First-principles data

CaMg3Ti4O12 (space group Pm) / rigid-ion Morse (force field) / atomic volume 10.4 Å³/atom